First-principles data

We ran WC on a neutral W vacancy in WTiC2 (R-3m) (28-atom cell) and found that its average DOS within approximately ±0.4 eV of the Fermi level is 0.308 states/eV per atom.
When a Cu_i^0 center in SrCuP (P63/mmc, #194) (24 atoms per supercell) is calculated with DFT-PBE, the average DOS within approximately ±0.4 eV of the Fermi level is 0.228 states/eV per atom.